Simulation summary

| compound | theory | remark | reaction threshold energy from thermochemistry at 0 K [eV] |
|---|---|---|---|
| gas-phase electron-impact dissociative ionization In(allyl) + e⁻ → In⁺ + allyl + 2e⁻ | PBE0-D3(BJ)//ωB97X-D3(BJ) | not checked against measurements; a structure keeps a stray imaginary mode | 7.67 |